Calculated properties

β-Si3N4(0001) with 6.0 NH2 and 6.0 NH per nm², surface N atom (bonded to 2 H and Si, and to Al of the adsorbate; donating an H bond to N; level with the adsorbate-free surface's top heavy atom; one of 2 alike) beside the adsorbed product of the step N-H* + AlCl3 → N-AlCl2* + HCl, coverage 0.67 per nm² by HSE06 ΔSCF on r2SCAN+rVV10 geometries (remark: its lab check passed, but had no case like this; the product may have lower forms) => EB(N 1s) (adsorbate-free surface E_vac = 0, calibrated to one experimental line) 402.92 eV, binding energy offset of the nitrogen 1s photoemission peak from the substrate's own peak 2.49 eV
SiO2 (amorphous, 4.1 surface OH per nm²), N atom (in C2H7NSi; bonded to 2 C and Si) of the adsorbed product of the step O-H* + O-SiH(NMe2)2* → (O)2SiH(NMe2)* + HNMe2 (earlier: SiH(NMe2)3 binds at O-H and loses NMe2 as HNMe2), coverage 0.69 per nm² by r2SCAN ΔSCF on r2SCAN+rVV10 geometries (remark: its lab check passed, but had no case like this; one small patch, and a learned potential made the glass; the surface is metastable, as it has a lower form; the product may have lower forms) => EB(N 1s) (adsorbate-free surface E_vac = 0, calibrated to one experimental line) 404.37 eV